Calculated properties

Task: estimate the SevenNet-l3i5 (machine-learned potential) result for MnAl₂S₂Se₂ [P1, #1].
Answer: shear modulus (Hill average) 19.45 GPa, Young's modulus (Hill average) 49.86 GPa, Poisson's ratio (Hill average) 0.282, longitudinal speed of sound in a polycrystal 4.406 km/s, transverse speed of sound in a polycrystal 2.428 km/s and elastic Debye temperature 280.1 K

Q: What does PET-OMAD-S (machine-learned potential) give for intermetallic AgCuSn [I4/mmm, #139]?
A: The shear modulus (Hill average) is 9.93 GPa, the Young's modulus (Hill average) is 28.72 GPa, the elastic constant C11 is 116.0 GPa, the elastic constant C12 is 61.07 GPa, the elastic constant C13 is 73.16 GPa and the elastic constant C33 is 154.1 GPa.

Q: What does EAM (force field) give for intermetallic Pt₅Ag₃ [Cmmm, #65]?
A: The shear modulus (Hill average) is 59.74 GPa, the Young's modulus (Hill average) is 164.6 GPa, the Poisson's ratio (Hill average) is 0.378, the longitudinal speed of sound in a polycrystal is 4.134 km/s, the transverse speed of sound in a polycrystal is 1.833 km/s and the elastic Debye temperature is 248.8 K.

Task: estimate the DFT-PBEsol result for Cs₂PdI₆ (cesium palladium iodide) [Fm-3m, #225].
Answer: shear modulus (Hill average) 5.54 GPa, Young's modulus (Hill average) 14.46 GPa, elastic constant C11 16.39 GPa, elastic constant C12 10.43 GPa, elastic constant C44 8.37 GPa and Poisson's ratio (Hill average) 0.306

Task: estimate the MACE-MPA-0 (machine-learned potential) result for Hg2Zn3Se4Te [R3m].
Answer: shear modulus (Hill average) 17.17 GPa, Young's modulus (Hill average) 45.80 GPa, elastic constant C11 72.26 GPa, elastic constant C12 32.91 GPa, elastic constant C13 28.88 GPa and elastic constant C33 88.41 GPa

Task: estimate the CHGNet 0.3.0 (machine-learned potential) result for Y₃MoO₆ (yttrium molybdenum oxide) [R-3, #148].
Answer: shear modulus (Hill average) 35.82 GPa, Young's modulus (Hill average) 97.00 GPa, elastic constant C11 167.6 GPa, elastic constant C12 79.70 GPa, elastic constant C13 92.83 GPa and elastic constant C33 134.1 GPa

Task: estimate the DFT-PBEsol result for SrWO₄ (strontium tungsten oxide) [P2/c, #13].
Answer: shear modulus (Hill average) 39.26 GPa, Young's modulus (Hill average) 102.3 GPa, energy relative to the I41/a structure 35.57 meV/atom, Poisson's ratio (Hill average) 0.302 and longitudinal speed of sound in a polycrystal 4.547 km/s

Task: estimate the MACE-MPA-0 (machine-learned potential) result for CdTlGaSe₂Te₂ [C2, #5].
Answer: shear modulus (Hill average) 11.83 GPa, Young's modulus (Hill average) 30.52 GPa, Poisson's ratio (Hill average) 0.290, longitudinal speed of sound in a polycrystal 2.645 km/s, transverse speed of sound in a polycrystal 1.438 km/s and elastic Debye temperature 148.7 K